PBEsol gives Cd2Zn2S3Te (space group No. 6) a formation energy of -0.61 eV/atom.